Computed values

- reaction CO2(a) → CO(a) + O(a) on δ-Ni2Si(100), Ni termination, b < a < c axis convention: rev-vdW-DF2 O-C bond length in the transition state (breaking bond) 1.61 Å, rigid-slab imaginary frequency at the first-order saddle point, given as a positive number 365 cm⁻¹, net Bader charge of the adsorbate at the transition state -1.15 e, ZPE(TS) − ZPE(reactant state) -0.05 eV
- dissociation of adsorbed CFO into adsorbed CF and O on Mo(110): rev-vdW-DF2 O-C bond length in the transition state (breaking bond) 1.75 Å, rigid-slab imaginary frequency at the first-order saddle point, given as a positive number 464 cm⁻¹, net Bader charge of the adsorbate at the transition state -1.39 e, ZPE(TS) − ZPE(reactant state) -0.05 eV
- cyclo[CH(O)CHCHCHCHCH]* decomposition to C6H6* and adsorbed atomic oxygen on the (10-11) surface of ruthenium: rev-vdW-DF2 O-C bond length in the transition state (breaking bond) 1.94 Å, rigid-slab imaginary frequency at the first-order saddle point, given as a positive number 400 cm⁻¹, net Bader charge of the adsorbate at the transition state -1.06 e, ZPE(TS) − ZPE(reactant state) -0.07 eV
- cleavage of oxygen from surface-bound CO2, with CO and O both staying adsorbed, on Mo5Si3(110) terminated by silicon: rev-vdW-DF2 O-C bond length in the transition state (breaking bond) 2.96 Å, rigid-slab imaginary frequency at the first-order saddle point, given as a positive number 68 cm⁻¹, net Bader charge of the adsorbate at the transition state -1.52 e, ZPE(TS) − ZPE(reactant state) -0.06 eV
- elementary step cyclo[CH(O)CH2CH2CHCHCH]* → 1,3-CHD* + O* over Rh(111), chd: 1,3-cyclohexadiene: rev-vdW-DF2 O-C bond length in the transition state (breaking bond) 2.02 Å, rigid-slab imaginary frequency at the first-order saddle point, given as a positive number 394 cm⁻¹, net Bader charge of the adsorbate at the transition state -0.60 e, ZPE(TS) − ZPE(reactant state) -0.08 eV
- the reaction CO2* → CO* + O* on Al-terminated θ-CuAl2(001): rev-vdW-DF2 (remark: the surface itself rearranges; the saddle is mainly another motion than the bond's breaking) O-C bond length in the transition state (breaking bond) 1.45 Å, rigid-slab imaginary frequency at the first-order saddle point, given as a positive number 51 cm⁻¹, net Bader charge of the adsorbate at the transition state -1.77 e, ZPE(TS) − ZPE(reactant state) -0.03 eV
- cyclo[CH(O)CHCHCHCHCH]* decomposition to C6H6* and adsorbed atomic oxygen on the (211) surface of iridium: rev-vdW-DF2 O-C bond length in the transition state (breaking bond) 1.91 Å, rigid-slab imaginary frequency at the first-order saddle point, given as a positive number 420 cm⁻¹, net Bader charge of the adsorbate at the transition state -0.71 e, ZPE(TS) − ZPE(reactant state) -0.08 eV
- cleavage of oxygen from surface-bound CO2, with CO and O both staying adsorbed, on NbSi2(10-12) terminated by silicon: rev-vdW-DF2 O-C bond length in the transition state (breaking bond) 1.84 Å, rigid-slab imaginary frequency at the first-order saddle point, given as a positive number 262 cm⁻¹, net Bader charge of the adsorbate at the transition state -2.01 e, ZPE(TS) − ZPE(reactant state) -0.05 eV
- cleavage of oxygen from surface-bound CO2, with CO and O both staying adsorbed, on Mo3Si(110) terminated by silicon: rev-vdW-DF2 O-C bond length in the transition state (breaking bond) 1.53 Å, rigid-slab imaginary frequency at the first-order saddle point, given as a positive number 117 cm⁻¹, net Bader charge of the adsorbate at the transition state -1.27 e, ZPE(TS) − ZPE(reactant state) -0.05 eV
- dissociation of adsorbed COOH into adsorbed COH and O on Ni(111): rev-vdW-DF2 O-C bond length in the transition state (breaking bond) 1.79 Å, rigid-slab imaginary frequency at the first-order saddle point, given as a positive number 506 cm⁻¹, net Bader charge of the adsorbate at the transition state -0.82 e, ZPE(TS) − ZPE(reactant state) -0.09 eV
- the reaction CO2* → CO* + O* on Al-terminated RuAl(100): rev-vdW-DF2 O-C bond length in the transition state (breaking bond) 1.54 Å, rigid-slab imaginary frequency at the first-order saddle point, given as a positive number 49 cm⁻¹, net Bader charge of the adsorbate at the transition state -1.76 e, ZPE(TS) − ZPE(reactant state) -0.06 eV
- dissociation of adsorbed HCOOH into adsorbed CHOH and O on Cu(111): rev-vdW-DF2 O-C bond length in the transition state (breaking bond) 2.03 Å, rigid-slab imaginary frequency at the first-order saddle point, given as a positive number 244 cm⁻¹, net Bader charge of the adsorbate at the transition state -0.85 e, ZPE(TS) − ZPE(reactant state) -0.05 eV